Computed values

Formula, Symmetry, Theory, Remark, Result
BiSn2Te2, No. 139, r2SCAN, "only rough, in a semimetal", ratio of the second-greatest to the greatest of the three principal plasma energies 0.98
IrLiMgSn, No. 216, r2SCAN, -, ratio of the second-greatest to the greatest of the three principal plasma energies 1
CHf4N3, No. 65, r2SCAN, -, ratio of the second-greatest to the greatest of the three principal plasma energies 0.94
As2Sr, No. 11, r²SCAN+rVV10, "only rough, in a semimetal", ratio of the second-greatest to the greatest of the three principal plasma energies 0.72
CaPbSr, No. 194, r2SCAN, "only rough, in a semimetal", ratio of the second-greatest to the greatest of the three principal plasma energies 0.80
GeLi3, No. 225, r2SCAN, -, ratio of the second-greatest to the greatest of the three principal plasma energies 1
BaBiGeMg, No. 139, r²SCAN+rVV10, -, ratio of the second-greatest to the greatest of the three principal plasma energies 1
Al2LiRu, No. 225, r2SCAN, -, ratio of the second-greatest to the greatest of the three principal plasma energies 1; mean ε2 of the transitions between bands from 800 to 2500 nm 29.1; mean absorption of a small sphere in water from 700 to 1350 nm 5.1 μm² per μm³; mean absorption of a small sphere in water from 400 to 700 nm 18.8 μm² per μm³
S2SrY, No. 227, r2SCAN, -, ratio of the second-greatest to the greatest of the three principal plasma energies 1; mean ε2 of the transitions between bands from 800 to 2500 nm 4.9; mean absorption of a small sphere in water from 700 to 1350 nm 37.9 μm² per μm³; mean absorption of a small sphere in water from 400 to 700 nm 16.2 μm² per μm³
Nb2O5Sr2, No. 123, r2SCAN, -, ratio of the second-greatest to the greatest of the three principal plasma energies 0.71; mean ε2 of the transitions between bands from 800 to 2500 nm 18.5; mean absorption of a small sphere in water from 700 to 1350 nm 18.7 μm² per μm³; mean absorption of a small sphere in water from 400 to 700 nm 36.4 μm² per μm³
KNa2Bi3, Pmmm, r²SCAN+rVV10, -, ratio of the second-greatest to the greatest of the three principal plasma energies 0.56
CaHgLi, No. 62, r2SCAN, -, ratio of the second-greatest to the greatest of the three principal plasma energies 0.91